DFT results

Q: What does PBEsol on HSE06 geometries give for Y on Hf's site next to a vacancy of O in monoclinic HfO2 (P21/c) (charge 0, spin 1/2, on the O site with 3 Hf at a mean 2.08 Å, about C1 symmetry, nucleus: Hf with 7 O at 2.04 to 2.25 Å, 3.38 Å from the atom with the most spin) (remark: hardly checked against measurements for such a metal; the orbital term is left out, and may be large; the isotropic part lacks core polarization)?
A: The Hf-177 isotropic HFCC is 17.7 MHz and the ¹⁷⁷Hf dipolar HFC A_dip (A∥ = A_iso + 2A_dip) is 0.45 MHz.